Relaxed structures from a DFT study of the gas-phase protolysis Ta(NH2)2I3 + NH3 → Ta(NH2)3I2 + HI

They can include metastable forms and fragments. Learned potentials proposed many of the starting structures.

A free molecule (4 H, 3 I, 2 N and 1 Ta atoms, singlet), relaxed in ωB97X-D3(BJ):
10
pbc="F F F"
Ta 0.171 -0.557 -0.052
I 0.313 -0.773 -2.712
I 1.657 -0.836 2.149
I -0.583 -3.13 0.117
N -1.542 0.178 0.432
H -2.338 -0.406 0.654
H -1.752 1.164 0.494
N 1.134 1.149 -0.301
H 1.691 1.599 0.412
H 1.248 1.611 -1.194

A free molecule (6 H, 2 I, 3 N and 1 Ta atoms, singlet), relaxed in ωB97X-D3(BJ):
12
pbc="F F F"
Ta 0.014 0.023 0.005
I 1.811 -0.175 -2.012
I -1.358 0.921 2.16
N 1.547 -0.256 1.242
H 2.5 -0.382 0.932
H 1.511 -0.051 2.23
N -0.977 -1.614 -0.316
H -1.786 -1.685 -0.919
H -0.749 -2.51 0.095
N -0.752 1.571 -0.985
H -1.374 2.248 -0.567
H -0.386 1.909 -1.864

The reactants' complex (7 H, 3 I, 3 N and 1 Ta atoms, singlet), relaxed in ωB97X-D3(BJ):
14
pbc="F F F"
Ta 0.291 0.044 0.271
I 1.659 -1.183 -1.733
I -1.826 1.056 1.647
I 0.687 -2.01 2.043
N -0.135 1.425 -1.079
H 0.281 1.468 -2
H -0.81 2.165 -0.942
N 1.751 0.983 1.152
H 2.279 0.627 1.937
H 2.074 1.9 0.872
N -1.375 -1.452 -0.459
H -1.883 -1.056 -1.245
H -0.959 -2.33 -0.754
H -2.036 -1.638 0.29
